First-principles data

When ZrV4N5 in R-3m (on the lattice of ZrTi4N5) is calculated with AM05, the mean density of states in a window of roughly ±0.2 eV centred on EF is 0.762 states/eV per atom. We ran PBEsol on a two-dimensional (2D) nanosheet of HfTiSe2Te2 (εxx = +1.5%, other strain components zero, x ∥ shortest lattice vector) (remark: doubtful) and found that its mean density of states in a window of roughly ±0.2 eV centred on EF is 0.276 states/eV per atom. We ran r2SCAN on KAs2 in Fd-3m (remark: doubtful) and found that its mean density of states in a window of roughly ±0.2 eV centred on EF is 0.752 states/eV per atom. When Zr4C3N in R-3m is calculated with LDA+SOC, the mean density of states in a window of roughly ±0.2 eV centred on EF is 0.169 states/eV per atom. When ilmenite-type CoMnO3 is calculated with RPBE (remark: not the ground state), the mean density of states in a window of roughly ±0.2 eV centred on EF is 0.618 states/eV per atom, the spin polarization ratio near the Fermi energy is -59.24 % and the maximum local spin moment is 2.748 Bohr magnetons. We ran r2SCAN on TiTaAlC in P-3m1 (under biaxial strain of -3% in the (0001) plane) and found that its mean density of states in a window of roughly ±0.2 eV centred on EF is 0.267 states/eV per atom. When Ta2NbN3 in P-6 (under biaxial strain of -2% in the (10-10) plane) is calculated with PBE (remark: doubtful: the average over energy may be far from the value at the Fermi level itself, and can even change the other way), the mean density of states in a window of roughly ±0.2 eV centred on EF is 0.107 states/eV per atom. When Ru3Co2Al5 in P2/m (under uniaxial strain of +1% in the [100] direction) is calculated with revPBE, the mean density of states in a window of roughly ±0.2 eV centred on EF is 0.641 states/eV per atom.